Computed values

Task: estimate the GGA-PBEsol result for U2Mo (space group I4/mmm).
Answer: volume per atom 18 Å^3/atom

Task: estimate the LDA result for TaMoRuRh5 (space group Pmm2).
Answer: electronic DOS in a window of about ±0.2 eV centered on the Fermi energy 0.579 states/eV per atom

Q: What does GGA-PBEsol give for Co2ScO6 (space group P-31m)?
A: The calculated energy gap is 0.0 eV.

Q: What does HSE06 give for GaSc₂Y₃N₆ (space group Pmm2, no. 25) (on the lattice of Y3Sc2InN6)?
A: The nearest-neighbor distance averaged over all atoms is 2.308 Å and the average of the 6 shortest interatomic distances from the Ga site is 2.308 Å.